Calculated properties

As$_2$SeS$_2$, two-dimensional (2D) nanosheet, biaxial in-plane strain ε = -1% by GGA-PBE → average distance from each atom to its closest neighbor 2.314 Å, distance between the outermost atomic planes 2.974 Å, shortest S–neighbor distance in the first coordination shell 2.277 Å, distance from S to its farthest first-shell neighbor 2.304 Å
ordered W$_{0.5}$Mo$_{0.5}$Te$_2$, two-dimensional (2D) nanosheet by GGA-PBEsol → average distance from each atom to its closest neighbor 2.708 Å, distance between the outermost atomic planes 3.617 Å, unit-cell edge length a 3.495 Å, b lattice parameter 6.053 Å, average nearest-neighbor distance at the 3-coordinate Te site 2.710 Å
TiNb5C3N3 (Cm), -2.4% biaxial strain in the (010) plane, other dimensions held by GGA-PBE → average distance from each atom to its closest neighbor 2.139 Å, shortest Nb–neighbor distance in the first coordination shell 2.101 Å, distance from Nb to its farthest first-shell neighbor 2.243 Å
TiNiGe (F-43m), on the lattice of TiNiSn by GGA-PBEsol → average distance from each atom to its closest neighbor 2.542 Å, average nearest-neighbor distance at the 4-coordinate Ge site 2.542 Å
HfSSe (P3m1), applied [11$\bar{2}$0]–[1$\bar{1}$00] shear of +1.2% by PBE+D3(BJ) → average distance from each atom to its closest neighbor 2.593 Å, shortest Hf–neighbor distance in the first coordination shell 2.535 Å, distance from Hf to its farthest first-shell neighbor 2.678 Å
Ga$_2$MgLiGe$_2$ (P3m1), applied [0001]–[1$\bar{1}$00] shear of +6.75% by GGA-PBEsol → average distance from each atom to its closest neighbor 2.654 Å, shortest Li–neighbor distance in the first coordination shell 2.761 Å, distance from Li to its farthest first-shell neighbor 3.318 Å
ordered TiSe$_{0.25}$Te$_{1.75}$ (P3m1), cell parameters taken from Mo$_4$SeTe$_7$ by rev-vdW-DF2 → average distance from each atom to its closest neighbor 2.719 Å, average nearest-neighbor distance at the 6-coordinate Ti site 2.730 Å
Cu$_2$Pt (Fm$\bar{3}$m), cell parameters taken from PtAl$_2$ by GGA-PBEsol → average distance from each atom to its closest neighbor 2.553 Å, average nearest-neighbor distance at the 4-coordinate Cu site 2.553 Å
ordered ScIn$_{0.5}$Ga$_{0.5}$O$_3$ (R3), applied [0001]–[11$\bar{2}$0] shear of +3% by GGA-PBEsol → average distance from each atom to its closest neighbor 2.011 Å, shortest O–neighbor distance in the first coordination shell 1.945 Å, distance from O to its farthest first-shell neighbor 2.280 Å
Cd5Se3Te2 (Imm2), +1.12% shear strain between [100] and [001] by GGA-PBE → average distance from each atom to its closest neighbor 2.719 Å, shortest Se–neighbor distance in the first coordination shell 2.682 Å, distance from Se to its farthest first-shell neighbor 2.717 Å
hafnium carbide (Fm$\bar{3}$m), cell parameters taken from NbC by GGA-PBE → average distance from each atom to its closest neighbor 2.241 Å, average nearest-neighbor distance at the 6-coordinate Hf site 2.241 Å
Ba2CaTa3O9 (P4/mmm), on the lattice of Sr2CaTa3O9 by GGA-PBEsol → average distance from each atom to its closest neighbor 2.158 Å, average nearest-neighbor distance at the 12-coordinate Ba site 2.858 Å
sulfur (P3$_2$21), uniaxial [1$\bar{1}$00] strain of +3%, laterally clamped by PBE+D3(BJ) → average distance from each atom to its closest neighbor 2.084 Å, shortest S–neighbor distance in the first coordination shell 2.084 Å, distance from S to its farthest first-shell neighbor 2.084 Å
Ti3VO8 (Cm), +1% biaxial strain in the (001) plane, other dimensions held by GGA-PBE → average distance from each atom to its closest neighbor 1.891 Å, shortest Ti–neighbor distance in the first coordination shell 1.850 Å, distance from Ti to its farthest first-shell neighbor 2.161 Å
strontium titanate (R3m), cell parameters taken from BaTiO$_3$ by GGA-PBEsol → average distance from each atom to its closest neighbor 2.038 Å, average nearest-neighbor distance at the 12-coordinate Sr site 2.825 Å
LiNbF6 (R-3), on the lattice of LiRhF6 by GGA-PBE → average distance from each atom to its closest neighbor 1.926 Å, average nearest-neighbor distance at the 6-coordinate Nb site 1.914 Å
Ge5Sn3 (P3m1), -3.6% uniaxial strain along [0001], other dimensions held by GGA-PBE → average distance from each atom to its closest neighbor 2.543 Å, shortest Sn–neighbor distance in the first coordination shell 2.615 Å, distance from Sn to its farthest first-shell neighbor 2.809 Å
ordered InTe$_{0.5}$Se$_{0.5}$, two-dimensional (2D) nanosheet, biaxial in-plane strain ε = +2.25% by r2SCAN meta-GGA → average distance from each atom to its closest neighbor 2.768 Å, distance between the outermost atomic planes 5.320 Å, shortest Se–neighbor distance in the first coordination shell 2.716 Å, distance from Se to its farthest first-shell neighbor 2.716 Å
HfAl$_2$SrO$_6$ (Imm2), +3% biaxial strain in (100), no Poisson relaxation by GGA-PBE → average distance from each atom to its closest neighbor 1.992 Å, shortest Al–neighbor distance in the first coordination shell 1.876 Å, distance from Al to its farthest first-shell neighbor 2.197 Å
Cs2AgSbCl6 double perovskite (Fm-3m), +1.8% shear strain between [110] and [001] by GGA-PBEsol → average distance from each atom to its closest neighbor 2.854 Å, shortest Sb–neighbor distance in the first coordination shell 2.639 Å, distance from Sb to its farthest first-shell neighbor 2.639 Å
boron antimonide, two-dimensional (2D) nanosheet, biaxial in-plane strain ε = +3.6% by GGA-PBE → average distance from each atom to its closest neighbor 2.231 Å, distance between the outermost atomic planes 0.000 Å, shortest B–neighbor distance in the first coordination shell 2.231 Å, distance from B to its farthest first-shell neighbor 2.231 Å
Na$_4$TeO$_5$ (P$\bar{1}$), -3.6% biaxial strain in (100), no Poisson relaxation by GGA-PBE → average distance from each atom to its closest neighbor 2.090 Å, shortest Na–neighbor distance in the first coordination shell 2.259 Å, distance from Na to its farthest first-shell neighbor 2.664 Å
Ti5CN4 (Immm), -2.4% uniaxial strain along [001], other dimensions held by GGA-PBE → average distance from each atom to its closest neighbor 2.102 Å, shortest N–neighbor distance in the first coordination shell 2.099 Å, distance from N to its farthest first-shell neighbor 2.131 Å
Al2PSb (R3m), on the lattice of Ga2PSb by r2SCAN meta-GGA → average distance from each atom to its closest neighbor 2.442 Å, average nearest-neighbor distance at the 4-coordinate Al site 2.518 Å